Simulation summary

a free-standing (001) film of 6 cation layers cut from monoclinic (P21/c) Hf0.5Zr0.5O2 (Hf and Zr in alternate planes, 2×1 cell, bare, doped with 2 N for O and 1 O vacancy per 53 Å² cell, dopants in the outermost cation layer at the face with the lower vacuum level before doping) was studied in one-shot HSE06 on r2SCAN+rVV10 orbitals and geometries (remark: not checked against measurements; the k-mesh can miss a band edge), where its ionisation energy (face with the higher vacuum level before doping) equals 8.50 eV, its ionisation energy (face with the lower vacuum level before doping) equals 7.44 eV, its electron affinity (face with the higher vacuum level before doping) equals 3.68 eV, its electron affinity (face with the lower vacuum level before doping) equals 2.61 eV and its calculated band gap (counting any surface states) equals 4.8 eV.
a freestanding (110)-oriented rutile TiO2 (P42/mnm) film 4 cation layers thick (2×1 periodicity, each surface with 1 × (3 O swapped for 2 N) per 38 Å² cell) was studied in HSE06 on r2SCAN+rVV10 geometries (remark: this method missed its lab check; the k-mesh can miss a band edge), where its ionisation energy (from the bulk band edge, mean of both faces) equals 7.21 eV.